1. heavily doped GaP (F-43m) with 3.12% substitution of P by C ([C] = 7.7×10²⁰ cm⁻³), neutral dopants in a periodic supercell, undoped r2SCAN lattice parameters, without SOC: LAK on r2SCAN geometries (remark: the same calculation in HSE06 missed its lab check) calculated change in the band gap on doping (between the host-like band edges) 0.001 eV
2. anatase TiO₂ [I4₁/amd], Ti-site Bi, charge -1, atom: Bi with 6 O at 2.17 to 2.30 Å, part of the defect: r2SCAN ΔSCF (remark: such values missed their lab check, which had only other elements; the frozen core may make Bi's shifts too large) core-level Bi 4f binding-energy shift (relative to Bi on Ti's site at charge +1) -1.10 eV, initial-state part of the Bi 4f shift (relative to Bi on Ti's site at charge +1) -1.15 eV, final-state (screening) part of the Bi 4f shift (relative to Bi on Ti's site at charge +1) 0.05 eV
3. V_O+H near the SiO₂/4H-SiC polar-face interfaces, 5.0 Å into a-SiO₂ from interface 1 (a-SiO₂ on Si-face (0001) 4H-SiC): TASK (remark: one site in one model; shallow levels aren't counted) stable charge with the Fermi level at the VBM of 4H-SiC 1 e, stable charge with the Fermi level at the CBM of 4H-SiC -1 e
4. Pbcn Hf₀.₅Zr₀.₅O₂ (111) slab in vacuum (5 cation layers), indexing cell 4.9 × 5.7 × 5.2 Å, alternate-plane Hf/Zr order, substitution per face: 2 × (2 F for one O) per 48 Å²: one-shot HSE06 on r2SCAN+rVV10 orbitals and geometries (remark: not checked against measurements) surface energy (mean of both faces, relative to the crystal and free HF and H2O at 0 K) -0.27 J/m2, energy relative to the bulk monoclinic (P21/c) phase and free HF and H2O at 0 K 1.4 meV per cation, energy of the crystal that it was cut from relative to the bulk monoclinic (P21/c) phase 82.2 meV per cation
5. OH-terminated α-cristobalite SiO₂(101) with 4.9 single Si-OH groups per nm², band of the torsion of OH bonded to Zr (one mode per cell) at the reacting site before the step Zr-O-H* + Hf(NMe2)4 → Zr-O-Hf(NMe2)3* + HNMe2 (earlier: ZrCl4 binds at O-H and loses Cl as HCl, then H2O replaces the grafted group's Cl with OH, releasing HCl (three times)), computational cell 1.6 nm² in area: rev-vdW-DF2 (remark: not checked against measurements; less sure, as it couples to atoms that were held) infrared intensity (per cell, field normal to the surface) 16 km/mol
6. N-adsorbed Al(100) (θ = 9.4 N/nm², initially adsorbate-free surface), periodic surface cell, 1.27 nm² in area: RPBE//r2SCAN+rVV10 (remark: a rebuilt layer, which a real surface needn't reach; r2SCAN+rVV10 missed its lab check on level shifts) work function 3.59 eV, change in work function from the unmodified surface -0.65 eV
7. Ge(100)-(2×1), with one H on each dimer atom, after adsorbing 1.6 HCl per nm², 1.28 nm² cell: HSE06//r2SCAN+rVV10 (remark: a rebuilt layer, which a real surface needn't reach; r2SCAN+rVV10 missed its lab check on level shifts) shift of the vacuum level from the unmodified surface (against the potential deep in the slab) 0.60 eV
8. Mo on the Al site at the coincidence interface between RuAl(110) and O-terminated α-quartz SiO₂(0001), one solute atom per 1.26 nm², with SiO₂ strained 1.1% and -1% to fit a 10:6 surface-cell match at 0° rotation: DFT-r2SCAN (remark: this method missed its lab check; an idealized interface, with no sites tried inside the SiO2; the partner has distorted; may not be fully relaxed; the host has moments that may be an artifact; the interface was relaxed in a higher electronic state; the conductor would break within itself first; the fracture surfaces are metastable; the bare oxygen-rich face may have a lower form) Rice-Wang change in the work of separation per solute atom (negative if embrittling) (solute on the RuAl fracture surface) 0.02 eV, change in the work of separation per area (solute on the RuAl fracture surface) 0.00 J/m²
9. gaseous GeMe3(NiPr2), name: (diisopropylamino)trimethylgermane: ωB97X-D3(BJ) Hirshfeld charge on the Ge atom 0.43 e, Hirshfeld charge on each methyl ligand -0.10 e, Hirshfeld charge on the diisopropylamido ligand -0.14 e
10. a-Ga-Zn-O (cation ratio Ga:Zn = 1:2), O atom (neighbours Zn at 1.89 Å (which has 4 O), Zn at 1.91 Å (4 O), Zn at 2.00 Å (3 O), Zn at 2.04 Å (4 O); 3.69 Å from the defect) at an O vacancy holding one H (charge -1; as H on metal; the missing O was bonded to 1 Ga and 3 Zn; nearest metals Ga at 1.8 Å, Zn at 2.1 Å, Zn at 2.2 Å, Zn at 2.8 Å and Zn at 3.2 Å): HSE06 ΔSCF on r2SCAN geometries (remark: not checked against measurements; a learned potential made the glass; metals trap two of the electrons, and in HSE06 such forms are almost never as stable as charge +1; without the cell's charged background, about 0.2 eV higher per unit of positive charge) core-level O 1s binding-energy shift (relative to its element's mean in the defect-free film) -0.14 eV
11. amorphous 2:1:1 indium-gallium-zinc oxide, Ga atom (bonded to 4 O; 3.32 Å from the defect) at an O vacancy with one H 3.7 Å away (charge -1; as H on metal; the missing O was bonded to 1 In, 1 Ga and 1 Zn; the metals nearest to the vacant site are In at 2.2 Å, In at 2.6 Å, Ga at 3.3 Å, Zn at 3.6 Å and Ga at 3.8 Å): LAK on r2SCAN geometries (remark: such values missed their lab check; a learned potential made the glass; it may ionize in a larger cell; metals trap two of the electrons, and in HSE06 such forms are almost never as stable as charge +1; includes a lasting rearrangement of the glass) quadrupole coupling C_Q of ⁷¹Ga -19.4 MHz
12. amorphous InGaZnO₄ with a surface OH density of 6.9 nm⁻², band of the W-O stretch of OH bonded to Ga and W (mixed with the bend of OH bonded to Ga and In; one mode per cell) at the reacting site before the step O-H* + O-WF5* → (O)2WF4* + HF (earlier: WF6 binds at O-H and loses F as HF), computational cell 1.2 nm² in area: r2SCAN+rVV10 (remark: one small patch, and a learned potential made the glass) mean length of the stretching bonds 2.053 Å, Cartesian force constant between the bond's two atoms (along the bond) 7.8 eV/Å², share of the named motion in the band 17 %
13. adatom of Zr on free-standing monolayer ZrNCl (β): DFT-HSE06 (remark: the same atoms are lower as another defect; the spin is unsure; a carrier spreads over the cell; such sites, shapes and spins missed their lab check) net spin moment (charge 0) 2 μB
14. amorphous In-Zn oxide (In:Zn = 2:1), In atom (bonded to 6 O at 2.12 to 2.47 Å), defect-free, quenched sample 8: HSE06 on r2SCAN geometries (remark: such values missed their lab check, which had only other elements; a learned potential made the glass) quadrupole coupling C_Q of ¹¹⁵In 298 MHz
15. TaAl3 [I4/mmm], D022 structure, under a constant hydrostatic tension of 2 GPa, in shear on (001) along [010], other stresses relaxed, stress and strain counted from the hydrostatic state: DFT-r2SCAN (remark: past the first instability in r2SCAN) lowest phonon frequency (over a small supercell's wavevectors without the translations, negative if imaginary, at 21% shear strain) -0.23 THz, lowest phonon frequency (over a small supercell's wavevectors without the translations, negative if imaginary, at 24.5% shear strain) -1.73 THz
16. 4H-SiC, Ni interstitial, 4H polytype, Q = +1 e, 1 unpaired electron(s), no phonon scattering by free carriers, 1×10²⁰ cm⁻³ of the defect, at 300 K in the relaxation-time approximation: PBEsol (partly with r2SCAN force constants) + T-matrix and Boltzmann transport (remark: the same calculation in r2SCAN missed its lab check on dopants that give free carriers; the defect's scattering is probably a little low; leaves out scattering by the defect's spin or reorientation; rough, as its electronic state depends on the k-points; sensitive to a small gap between the defect's levels) phonon frequency (below which 50% of the heat is carried) 2.6 THz, phonon mean free path (below which 50% of the heat is carried) 1500 nm